Simulation summary

hydroxylated m-HfO2(-111) with terminal and bridging OH coverages of 2.3 and 2.3 nm⁻², C atom (bonded to O and Co; C-O 1.16 Å, C-Co 1.73 Å) of intact adsorbed Co(CO)3(NO), coverage 0.76 per nm² by PBEsol ΔSCF on r²SCAN+rVV10 geometries (remark: not checked against measurements; a bond of the surface opens; less sure, as electrons probably drifted into a level that the hole pulls down) -> ΔEB(C 1s) referenced to gas-phase Co(CO)3(NO) (C bonded to O and Co) -1.91 eV
bare Cu2O(111), C atom (bonded to H, 2 C and Ru, and to Cu of the surface; one of 2 alike) of intact adsorbed Ru(EtCp)2, coverage 0.81 per nm² by PBEsol ΔSCF on r²SCAN+rVV10 geometries (remark: not checked against measurements; another termination may be more stable; the surface is metastable, as it has a lower form) -> core-level C 1s binding-energy shift (relative to C bonded to H, 2 C and Ru in gaseous Ru(EtCp)2, a mean over 2 such atoms) 0.29 eV